formula, system, theory, remark, result
"H_i defect in amorphous In-Ga-Zn oxide, cation ratio In:Ga:Zn = 4:1:1", S5 (174-atom structural model), r2SCAN, "a learned potential made the glass; the activation energy is too high, to judge by measurements", long-range E_m from the lowest-energy site in the +1 charge state 1.30 eV
interstitial H in amorphous In-Zn oxide (In:Zn = 1:2), 156-atom sample no. 5, r2SCAN, "a learned potential made the glass; the activation energy is too high, to judge by measurements", long-range E_m from the lowest-energy site in the +1 charge state 1.34 eV
H_i in a-InGaZnO4, S3 (168-atom structural model), HISS, "a learned potential made the glass; the activation energy is too high, to judge by measurements; the highest saddle's energy is only estimated", long-range E_m from the lowest-energy site in the +1 charge state 1.90 eV
"H_i defect in amorphous In-Ga-Zn oxide, cation ratio In:Ga:Zn = 2:1:3", S1 (162-atom structural model), HISS, "a learned potential made the glass; the activation energy is too high, to judge by measurements", long-range E_m from the lowest-energy site in the +1 charge state 1.60 eV
"O-site vacancy in amorphous quaternary In–Ga–Zn–O, In:Ga:Zn = 2:3:1", sample average, HISS, a learned potential made the glass; not checked against measurements, long-range E_m from the lowest-energy site in the +2 charge state 1.65 eV
interstitial hydrogen in amorphous gallium zinc oxide (Ga:Zn = 2:1), S8 (168-atom structural model), HSE06 (relaxed in HSE06), "a learned potential made the glass; the activation energy is too high, to judge by measurements", long-range E_m from the lowest-energy site in the +1 charge state 1.38 eV
"O-site vacancy in amorphous quaternary In–Ga–Zn–O, In:Ga:Zn = 1:3:6", S6 (154-atom structural model), HSE06, a learned potential made the glass; not checked against measurements; corrected for the glass's own relaxation, long-range E_m from the lowest-energy site in the +2 charge state 1.33 eV
"H_i defect in amorphous In-Ga-Zn oxide, cation ratio In:Ga:Zn = 1:3:2", S2 (168-atom structural model), HSE06 (relaxed in HSE06), "a learned potential made the glass; the activation energy is too high, to judge by measurements", long-range E_m from the lowest-energy site in the +1 charge state 1.38 eV
interstitial hydrogen in amorphous gallium zinc oxide (Ga:Zn = 1:5), S5 (150-atom structural model), HSE06 (relaxed in HSE06), "a learned potential made the glass; the activation energy is too high, to judge by measurements", long-range E_m from the lowest-energy site in the +1 charge state 1.35 eV
"O-site vacancy in amorphous quaternary In–Ga–Zn–O, In:Ga:Zn = 1:2:1", S7 (171-atom structural model), HISS, a learned potential made the glass; not checked against measurements, long-range E_m from the lowest-energy site in the +2 charge state 2.10 eV
interstitial hydrogen in amorphous gallium zinc oxide (Ga:Zn = 1:2), S2 (156-atom structural model), HISS, "a learned potential made the glass; the activation energy is too high, to judge by measurements", long-range E_m from the lowest-energy site in the +1 charge state 1.70 eV
V_O in a-In2O3, S6 (180-atom structural model), HSE06, a learned potential made the glass; not checked against measurements; the highest saddle's energy is only estimated; corrected for the glass's own relaxation, long-range E_m from the lowest-energy site in the +2 charge state 1.14 eV
"H_i defect in amorphous In-Ga-Zn oxide, cation ratio In:Ga:Zn = 5:1:6", S1 (162-atom structural model), HISS, "a learned potential made the glass; the activation energy is too high, to judge by measurements; the highest saddle's energy is only estimated", long-range E_m from the lowest-energy site in the +1 charge state 1.22 eV
interstitial H in amorphous In-Zn oxide (In:Zn = 2:1), 168-atom sample no. 8, HSE06, "a learned potential made the glass; the activation energy is too high, to judge by measurements; corrected for the glass's own relaxation", long-range E_m from the lowest-energy site in the +1 charge state 1.34 eV
interstitial H in amorphous In-Ga-Zn oxide (In:Ga:Zn = 3:1:2), 168-atom sample no. 6, HISS, "a learned potential made the glass; the activation energy is too high, to judge by measurements; the highest saddle's energy is only estimated; corrected for the glass's own relaxation", long-range E_m from the lowest-energy site in the +1 charge state 1.25 eV
"H_i defect in amorphous In-Ga-Zn oxide, cation ratio In:Ga:Zn = 3:1:1", S6 (168-atom structural model), HSE06 (relaxed in HSE06), "a learned potential made the glass; the activation energy is too high, to judge by measurements", long-range E_m from the lowest-energy site in the +1 charge state 1.48 eV
"H_i defect in amorphous In-Ga-Zn oxide, cation ratio In:Ga:Zn = 2:1:2", S4 (161-atom structural model), DD-PBE0, "a learned potential made the glass; the activation energy is too high, to judge by measurements; corrected for the glass's own relaxation", long-range E_m from the lowest-energy site in the +1 charge state 1.31 eV
"H_i defect in amorphous In-Ga-Zn oxide, cation ratio In:Ga:Zn = 1:1:4", sample average, DD-PBE0, "a learned potential made the glass; the activation energy is too high, to judge by measurements", long-range E_m from the lowest-energy site in the +1 charge state 1.30 eV
O vacancy in amorphous In–Ga–O with a cation ratio In:Ga of 1:1, S7 (180-atom structural model), HSE06 (relaxed in HSE06), a learned potential made the glass; not checked against measurements; corrected for the glass's own relaxation, long-range E_m from the lowest-energy site in the +2 charge state 1.33 eV
"H_i defect in amorphous In-Ga-Zn oxide, cation ratio In:Ga:Zn = 1:4:1", S6 (174-atom structural model), HISS, "a learned potential made the glass; the activation energy is too high, to judge by measurements", long-range E_m from the lowest-energy site in the +1 charge state 1.56 eV
interstitial H in amorphous In-Ga-Zn oxide (In:Ga:Zn = 3:2:1), 174-atom sample no. 3, r2SCAN, "a learned potential made the glass; the activation energy is too high, to judge by measurements", long-range E_m from the lowest-energy site in the +1 charge state 1.38 eV
O vacancy in amorphous Ga–Zn–O with a cation ratio Ga:Zn of 5:1, S1 (174-atom structural model), HISS, a learned potential made the glass; not checked against measurements; corrected for the glass's own relaxation; a lower path may be missing, long-range E_m from the lowest-energy site in the +2 charge state 2.18 eV
an O vacancy in amorphous In-Ga-Zn oxide (In:Ga:Zn = 1:1:2), mean over samples, r2SCAN, a learned potential made the glass; not checked against measurements, long-range E_m from the lowest-energy site in the +2 charge state 1.26 eV
interstitial hydrogen in amorphous indium gallium oxide (In:Ga = 1:5), S3 (180-atom structural model), HSE06 (relaxed in HSE06), "a learned potential made the glass; the activation energy is too high, to judge by measurements", long-range E_m from the lowest-energy site in the +1 charge state 1.76 eV
"O-site vacancy in amorphous quaternary In–Ga–Zn–O, In:Ga:Zn = 5:1:3", S6 (168-atom structural model), DD-PBE0, a learned potential made the glass; not checked against measurements, long-range E_m from the lowest-energy site in the +2 charge state 1.36 eV
interstitial hydrogen in amorphous indium gallium oxide (In:Ga = 3:1), S8 (180-atom structural model), HISS, "a learned potential made the glass; the activation energy is too high, to judge by measurements", long-range E_m from the lowest-energy site in the +1 charge state 1.57 eV
"H_i defect in amorphous In-Ga-Zn oxide, cation ratio In:Ga:Zn = 4:2:3", S3 (168-atom structural model), HISS, "a learned potential made the glass; the activation energy is too high, to judge by measurements; corrected for the glass's own relaxation", long-range E_m from the lowest-energy site in the +1 charge state 1.51 eV